First-principles data

rSCAN run on monoclinic CrNbB8 (space group #12) (remark: doubtful: it includes the strain energy of another functional's geometry) finished: mixing energy relative to CrB4 and NbB4 in the Immm structure = 54.44 meV/atom